| crystal | system | functional | remark | activation energy barrier (E_a) [eV] | backward barrier from the adsorbed products [eV] | overall barrier height, largest energy difference between any state and a later, higher one, counting desorption [eV] |
|---|---|---|---|---|---|---|
| amorphous SiO2 with 4.1 OH per nm² | reaction O-H* + O-Cu(hfac)* → (O)2Cu* + Hhfac (later ligand exchange; following O-H* + Cu(hfac)2 → O-Cu(hfac)* + Hhfac; the grafted Cu is bonded to one O and one OH of the surface), 1.45 nm² cell | rev-vdW-DF2//r2SCAN+rVV10 | r2SCAN+rVV10 missed its lab check on barriers; a higher saddle may lie on the way; a lower path may exist; may be largely strain; one patch of a glass that a learned potential made | 1.38 | 0.43 | 1.64 |